compound & symmetry & case & theory & result \\
\hline
Eu$_2$CoAg & P4/mmm, no. 123 & - & PET-OMat-S (machine-learned potential) & volume 24.2 Å³/atom \\
CsRbCu2Hf2N4 & I-42m & +1.5% biaxial strain in the (001) plane & GGA-PBE & strain normal to the (001) plane -0.629 % \\